Calculated properties

Calculations on neutral S on the Ir site in CuIrGeS4 in Imma (supercell size: 28 atoms) with DFT (r2SCAN) yield a mean outward shift of the defect site's first shell of neighbours of 0.117 Å and a largest shift of a host atom of 0.159 Å.
With DFT (r2SCAN), we obtain for a neutral Ru vacancy (site 1 of 2) in PbSnRu2O6 in R3 (30-atom cell) a mean outward shift of the defect site's first shell of neighbours of 0.187 Å.
With DFT (r2SCAN), we obtain for neutral Y on the Mg site (next to 4 Mg and 4 Y) in Mg2YAg in F-43m (supercell size: 32 atoms) a mean outward shift of the defect site's first shell of neighbours of 0.092 Å and a largest shift of a host atom of 0.106 Å.
Calculations on a neutral vacancy on the Nb sublattice in Ta2Nb2Mn in I4/mmm (supercell size: 25 atoms) with DFT (r2SCAN) yield a mean outward shift of the defect site's first shell of neighbours of -0.028 Å and a largest shift of a host atom of 0.103 Å.